With ωB97X-D3(BJ), we obtain for the transition state for the gas-phase protolysis reaction WBr5 + N2H4 → W(NH2NH)Br4 + HBr (doublet pathway) a length of the forming H–Br bond of 1.62 Å and a MBO of the forming H–Br bond of 0.62.